Computed values

Crystal	Space group	System	Method	Q$_{Bader}$(Fe), q = 0 [e]	Q$_{Bader}$(Fe), q = -1 [e]
InAlP2	P-4m2	Fe on In's site	DFT-r2SCAN	0.96	0.82